Formula, Symmetry, System, Theory, Remark, Substitution energy [eV]
Ca2Si3C, "R32, #155", "B substitutional on C, 1 in 4", DFT (PBEsol), doubtful: it includes the strain energy of another functional's geometry, -1.2
Ga4AsSb3, R3m, "S substituting for As, 1 in 4", MACE-MPA-0 (machine-learned potential), -, 0.0
CuZnO2, P3m1, "P substituting for O (next to 3 Cu and 1 Zn), 1 in 18", DFT-LDA, doubtful: it includes the strain energy of another functional's geometry, 2.6
Cd3ZnSe3Te, "P3m1, #156", "Sb substitutional on Te, 1 in 4", revPBE, doubtful: it includes the strain energy of another functional's geometry, 1.6
Ga3NAs2, "P3m1, #156", "Si substitutional on As (site 1 of 2), 1 in 8", PET-OMat-S (machine-learned potential), -, 1.1
Co3NiSi8, "Pmmm, #47", "Pt substitutional on Co (site 2 of 2), 1 in 6", revTPSS, doubtful: it includes the strain energy of another functional's geometry, 0.4
ThCr2Si2, "I4/mmm, #139", "Hf substitutional on Th, 1 in 5", optB88-vdW, doubtful: it includes the strain energy of another functional's geometry, 1.1
beta-PbO, Pbcm, "Ga substituting for Pb, 1 in 16", r²SCAN+rVV10, -, 0.4
InAlPAs, "Pm, #6", "Mg substitutional on In (site 2 of 3), 1 in 6", PET-MAD-S 1.6 (machine-learned potential), -, -0.1
AlCu, R-3m, "Ga substituting for Al, 1 in 16", PET-OMAD-S (machine-learned potential), -, 0.1
4H-silicon carbide, -, "N substitutional on C (site 2 of 2), 1 in 16", DFT (PBE), doubtful: it includes the strain energy of another functional's geometry, 0.1
Pt2Si (diplatinum silicide), "Fmmm, #69", "Ni substitutional on Pt, under +1.2% of biaxial strain in the (110) plane, 1 in 16", SevenNet-0 (machine-learned potential), -, 0.3
MgZn2O3, "Cm, #8", "Li substitutional on Zn (site 1 of 4), 1 in 12", PBE+D3, doubtful: it includes the strain energy of another functional's geometry, 0.6
Nb3Sb, "P42/mmc, #131", "vanadium substitutional on Nb (site 1 of 2), under -2.4% of biaxial strain in the (001) plane, 1 in 24", DFT (r2SCAN), doubtful: it includes the strain energy of another functional's geometry, 0.0
SnGe, P3m1, "Pb substituting for Sn, 1 in 18", LAK, doubtful: it includes the strain energy of another functional's geometry, 0.4
KHgAs, "P63/mmc, #194", "In substitutional on Hg, 1 in 8", DFT-LDA, doubtful: it includes the strain energy of another functional's geometry, 0.5
B4N3P, Cm, "Si substituting for B (next to 2 N), 1 in 16", DFT (r2SCAN), -, 5.0
CuS (copper(II) sulfide), "P42/mmc, #131", "Ag substitutional on Cu, 1 in 16", DFT-LDA, doubtful: it includes the strain energy of another functional's geometry, 0.3
K2CaC2O6, R-3m, "Ba substituting for K, 1 in 8", PET-OMat-S+D3(BJ) (machine-learned potential), -, -1.2
Ti5Al2C3 MAX phase, -, "Nb substitutional on Ti (site 1 of 3), 1 in 20", DFT-LDA, -, 0.2
GeSi2O6, "C2, #5", "Al substitutional on Si, 1 in 8", PET-OMat-S (machine-learned potential), -, 1.7
InGaAl2O6, Cm, "Sn substituting for In, 1 in 4", r²SCAN+rVV10, doubtful: it includes the strain energy of another functional's geometry, 1.9
RuPdSi4, "R-3m, #166", "In substitutional on Si (10-fold site), 1 in 16", PET-MAD-S 1.6 (machine-learned potential), -, 0.8
V2Si3C5, "P3m1, #156", "Ga substitutional on Si (site 2 of 3), 1 in 12", DFT (PBE), -, 1.6
cuprostibite (dicopper antimonide), -, "Ge substitutional on Sb, 1 in 8", DFT (r2SCAN), -, 0.3
Hf3Zr4N7, P-1, "C substituting for N (next to 6 Zr), 1 in 14", DFT (PBE), -, 1.2
MgZrInC, P-6m2, "O substituting for C, 1 in 8", DFT (r2SCAN), -, -4.1
Hf3Se4Te2, "P-3m1, #164", "S substitutional on Te, 1 in 8", PBE+D3(BJ), -, -1.3
beta-indium monoselenide, -, "Ge substitutional on In, 1 in 16", PBE+D3(BJ), -, 1.2
WMo3Te8, "Pmm2, #25", "I substitutional on Te (site 3 of 4), 1 in 16", DFT (r2SCAN), doubtful: it includes the strain energy of another functional's geometry, 1.0
KGaF4 (potassium tetrafluorogallate), "I-4m2, #119", "Zn substitutional on Ga, 1 in 5", PET-OMat-S+D3(BJ) (machine-learned potential), -, 3.8
GeSi6C, "Pm, #6", "Sb substitutional on Ge, 1 in 4", DFT (PBEsol), -, 0.9